Computed values

Calculations on orthorhombic TaVN2 in #25 (ε_[100] = -2%, uniaxial) with PET-OMAD-S (machine-learned potential) (remark: without LO-TO splitting) yield a highest zone-center phonon frequency of 648 cm-1.

Calculations on monoclinic Pt4Ni4Pd3Si5 in #6 (strained +2.25% in shear between [010] and [001]) with DFT (PBEsol) yield a mean distance to the nearest neighbour of 2.335 Å, a shortest distance from Pd to its first shell of neighbours of 2.371 Å and a longest distance from Pd to its first shell of neighbours of 2.981 Å.

With DFT (PBEsol), we obtain for rhombohedral YAlO3 in #155 a calculated band gap of 4.14 eV.

Calculations on orthorhombic Ba2SrTi3O9 in #65 (ε_[010] = -2.4%, uniaxial) with DFT (PBE) yield a longest distance from Ba to its first shell of neighbours of 2.844 Å and a mean transverse strain of 0.582 %.